DFT results

Compound	System	Method	Remark	⟨ICOHP⟩ of intact N–Ga back bonds, before modification, surface N sites taking up 1 added Cl [eV]	Back-bond strength as mean ICOHP after modification, intact N–Ga bonds of surface N bonded to 1 added Cl [eV]
bare GaN(10-10) following chlorine adsorption, 4.1 × 10¹⁴ cm⁻² Cl added	lateral cell area of 0.99 nm²	r²SCAN+rVV10	from a provisional projection	-7.05	-5.23